DFT results

formula & space group & system & theory & result \\
\hline
Gd4Rb3CsS8 & R-3m & at the lattice parameters of CsRb3Gd4Se8 & DFT (PBEsol) & average nearest-neighbor distance 3.000 angstrom; S-site bond length averaged over the 3 nearest neighbours 2.834 angstrom \\
La2AlInO6 & R-3 & on the lattice of La2ScAlO6 & r2SCAN meta-GGA & average nearest-neighbor distance 2.011 angstrom; In-site bond length averaged over the 6 nearest neighbours 2.120 angstrom \\
ordered Ta0.5Nb0.5N & P-3m1 & (11-20) biaxial strain, ε∥ = +1.5%, ε⊥ = 0 & r2SCAN meta-GGA & average nearest-neighbor distance 2.244 angstrom; shortest Nb–neighbor distance in the first coordination shell 2.282 angstrom; maximum distance from Nb to its first-shell neighbors 2.288 angstrom \\
Ti2C & P-3m1 & on the lattice of Zr2C & r2SCAN meta-GGA & average nearest-neighbor distance 2.214 angstrom; Ti-site bond length averaged over the 3 nearest neighbours 2.214 angstrom \\